First-principles data

Calculations on a neutral W vacancy (site 2 of 3) in W3MoSSe7 (Pm) (24-atom cell, from the pure elements) with r2SCAN+rVV10 yield a formation enthalpy of 5.0 eV.
Calculations on a film, in (110) orientation, of Pd3In2Sb (about 12 Å thick (on the ordered crystal's own axes), with Cd for the outermost In) with DFT (PBEsol) yield a DOS within ~0.2 eV of E_F of 0.352 states/eV per atom.
With HISS+SOC, we obtain for the (010) surface of Ga5AlP4As2 (Cm) (17.5 Å film) a theoretical lowest direct band-gap energy E_dir of 2.381 eV.
Calculations on SrGa2O4 (Fd-3m) with r2SCAN+D3(BJ)-ATM yield an orientationally averaged electronic relative permittivity ε_r,∞ of 3.793, a direction-averaged n(0) of 1.948 and a linear birefringence (e-ray index minus o-ray index) of 0.000.
Calculations on the ordered Cd0.2Hg0.8Se0.2Te0.8 (010) surface (Imm2) (4.6 Å film) with DFT (PBEsol) yield a valence band maximum below the vacuum level of 5.1 eV.
With MACE-MPA-0 (machine-learned potential), we obtain for Mn3Cr7FeSi5 (R3m) a cell volume per atom of 11 Å3/atom.
With DFT (PBEsol), we obtain for the V2Fe3Si (10-10) surface (P63/mmc) (4.0 Å film) a total magnetic moment per atom of 0.7 μB/atom.
Calculations on an indium-on-strontium substitution in Sr6GeO8 (Fm-3m) (8.33% In) with r2SCAN+D3(BJ)-ATM (remark: doubtful) yield a total spin magnetic moment of the cell of 0.111 μB and a largest single-site spin moment (m_max) of 0.027 μB.
With DFT (r2SCAN), we obtain for the (11-20) surface of CaScB4 (P6/mmm) (4.8 Å film) a surface energy σ of 2.4 J/m².
With DFT (PBEsol), we obtain for MgMnF4 (C2/c) (remark: doubtful) an orientationally averaged effective hole mass (harmonic average) of 4.709 mₑ.
With hybrid DFT (HSE06), we obtain for the BaPtZn (11-20) surface (P63/mmc) (4.4 Å film) (remark: doubtful: it includes the strain energy of another functional's geometry) a surface energy σ of 0.6 J/m².
Calculations on Ti4MoAl3 (I4/mmm) with DFT (PBEsol) (remark: doubtful: the average over energy may be far from the value at the Fermi level itself, and can even change the other way) yield a DOS within ~0.4 eV of E_F of 0.848 states/eV per atom.
Calculations on Cd substituting for Pd in SrPdAuGa2 (Cmme) (1 in 6) with DFT (PBEsol) yield a DOS within ~0.4 eV of E_F of 0.494 states/eV per atom.
With GFN1-xTB (tight binding), we obtain for ordered Ge1.5Si1.5C4 (R3m) a bulk modulus B_0 of 213 GPa.
With DFT (r2SCAN), we obtain for a chlorine-on-carbon substitution in Ti2W4CN5 (P3m1) (1 in 4) (remark: doubtful: the cell may not be fully relaxed) a DOS within ~0.4 eV of E_F of 0.338 states/eV per atom.
With DFT (LDA), we obtain for Se substituting for O in β-cristobalite SiO2 (I-42d) (1 in 16) a theoretical largest gap near E_F of 3.971 eV and a theoretical HOMO-LUMO energy gap ΔE_HL of 3.971 eV. Experimentally, undoped SiO2 (phase not stated) has a band gap of 9.0 eV (indirect).